DFT results

hexagonal Mo<sub>3</sub>RuN<sub>4</sub> [P-6m2], point defect Nb<sub>Mo</sub> (site 1 of 4), dopant: Nb, 16.7%
functional: HSE06 hybrid DFT
remark: doubtful: a reported test of magnetic order or of stability may not show what is said of it
density of electronic states g(E) within roughly 0.4 eV on either side of the Fermi level: 0.363 states/eV per atom

ScHf3N2 [P-3m1], neutral N vacancy (next to 4 Hf and 2 Sc), 36-atom cell
functional: r2SCAN meta-GGA
avg. 1NN radial relaxation around the defect (+ outward, − inward): 0.049 Å
maximum atomic displacement in the host lattice: 0.082 Å

rhombohedral YScN<sub>2</sub> [R-3m]
functional: r2SCAN meta-GGA
calculated largest eigenvalue gap in the neighborhood of the Fermi level: 0.405 eV
calculated energy gap between occupied and unoccupied states: 0.405 eV

Nb2W2Mo3C7 [P3m1]
functional: DFT (PBEsol)
formation enthalpy: -0.23 eV per atom

In2Al2PSbAs2 [Cmm2]
functional: HSE06 hybrid DFT
formation enthalpy: -0.40 eV per atom

tetragonal ZrMo<sub>4</sub> (1 0 0) surface [I4/m], thickness t = 10.7 Å
functional: HSE06 hybrid DFT
remark: doubtful: it includes the strain energy of another functional's geometry
surface energy γ: 2.76 J/m²

rhombohedral Ti<sub>4</sub>Zr<sub>2</sub>C<sub>5</sub> [R-3m], neutral point defect Ti<sub>Zr</sub>, 33-atom simulation cell
functional: HSE06 hybrid DFT
density of electronic states g(E) within roughly 0.4 eV on either side of the Fermi level: 0.384 states/eV per atom

tetragonal La<sub>2</sub>Rh<sub>4</sub>Ga<sub>3</sub>Al [P-4m2], neutral point defect V<sub>Rh</sub> (site 3 of 3), 30-atom simulation cell
functional: DFT (PBEsol)
density of electronic states g(E) within roughly 0.4 eV on either side of the Fermi level: 0.578 states/eV per atom